compound & space group & functional & result \\
\hline
Pt$_2$MnIn & Pmmn, no. 59 & DFT-r2SCAN & DOS at E$_F$ with SOC 0.26 per eV per atom \\
Co2RuInC & P4/mmm & DFT-r2SCAN & imaginary dielectric function ε$_2$ (interband only) at 0.5 eV 20; imaginary dielectric function ε$_2$ (interband only) at 0.75 eV 17; imaginary dielectric function ε$_2$ (interband only) at 1 eV 23; imaginary dielectric function ε$_2$ (interband only) at 1.25 eV 32; imaginary dielectric function ε$_2$ (interband only) at 1.5 eV 35; imaginary dielectric function ε$_2$ (interband only) at 2 eV 22 \\
SrAl2Te2Se2 & Cccm & r2SCAN+rVV10 & calculated bandgap 2.50 eV \\
Ag2Au9Zn4 & P-3m1 & DFT-r2SCAN & ε′(633 nm) -20; ε$_2$ at 633 nm 9.3 \\
Co$_2$PdPt$_9$ & P4/mmm, no. 123 & DFT-r2SCAN & resistivity–mean free path product along the worst axis 11.6 ×10⁻¹⁶ Ω m²; degree of spin polarization of the current 0.0 % \\
PuPtIn & P$\bar{6}$2m, no. 189 & DFT-r2SCAN & Pu 6d partial density of states at the Fermi level per eV per Pu atom 0.56; Pu 5f partial density of states at the Fermi level per eV per Pu atom 1.54; Pt 5d partial density of states at the Fermi level per eV per Pt atom 0.16; In 5s partial density of states at the Fermi level per eV per In atom 0.031; In 5p partial density of states at the Fermi level per eV per In atom 0.45 \\
Ba4PtAg3 & Pmm2 & DFT-r2SCAN & E$_{form}$ -0.41 eV atom⁻¹ \\
Ca$_2$Zn$_5$Al$_3$ & P$\bar{4}$m2, no. 115 & DFT-r2SCAN & unscreened Drude plasma energy 6.03 eV; minimum unscreened ħω_p over polarizations 5.64 eV; lowest plasmon energy 12.60 eV; Q$_{LSP}$ (−ε′/ε″) at 633 nm 0.24; solar absorptance of an opaque sample 32 %; daylight transmission at 10 nm thickness 23 % \\
CsKMoSe$_4$ & P2$_1$/m, no. 11 & r2SCAN+rVV10 & density-of-states mass of conduction electrons 3.5 mₑ; effective density of states for electrons at T = 300 K 1.6e+20 cm⁻³; CB1–CB2 separation 0.04 eV; hole effective mass 1.0 mₑ; hole density-of-states effective mass 2.3 mₑ; VB effective density of states at 300 K 8.9e+19 cm⁻³ \\
SrNbF$_6$ & R$\bar{3}$m, no. 166 & r2SCAN shifted to the HSE06 gap & refractive index for 589 nm light polarised normal to the c axis 1.43; index of refraction for c-polarized light (589 nm) 1.42 \\
LiZnBO$_3$ & P$\bar{1}$, no. 2 & DFT-r2SCAN & first-order pressure coefficient of the electronic gap 50.5 meV/GPa; calculated derivative of the band gap with respect to ln V -3.39 eV; calculated rate of change of the minimum vertical gap with the natural logarithm of volume -3.30 eV; bulk modulus −V(∂P/∂V) 67.1 GPa \\
Ni$_5$IrTe$_{12}$ & C2/m, no. 12 & r2SCAN+rVV10 & E$_{form}$ -0.25 eV atom⁻¹ \\
C6H6BrClKNO3S & P21/c & r2SCAN+rVV10 & 44 component of the elastic stiffness tensor in Voigt notation 4.4 GPa; 55 component of the elastic stiffness tensor in Voigt notation 8.5 GPa; 66 component of the elastic stiffness tensor in Voigt notation 5.3 GPa; 15 component of the elastic stiffness tensor in Voigt notation -7.5 GPa; 25 component of the elastic stiffness tensor in Voigt notation 1.0 GPa; 35 component of the elastic stiffness tensor in Voigt notation -0.2 GPa \\
Tl$_4$SrU$_3$O$_{12}$ & Im$\bar{3}$m, no. 229 & DFT-r2SCAN & calculated bandgap 1.96 eV \\
La$_2$Pt$_4$AgAs$_3$ & P$\bar{4}$m2, no. 115 & DFT-r2SCAN & La-site V$_{zz}$ 0.78 ×10²¹ V/m²; η$_Q$(La) 0.94; absolute value of the nuclear quadrupole coupling constant of lanthanum 3.89 MHz; highest La NQR frequency 0.754 MHz; Ag-site V$_{zz}$ 4.76 ×10²¹ V/m²; η$_Q$(Ag) 0.00 \\
Ca2Zn2Ga3 & C2/m & DFT-r2SCAN & avg. Bader charge (Ca) 1.32 e; avg. Bader charge (Zn) -0.46 e; avg. Bader charge (Ga) -0.58 e \\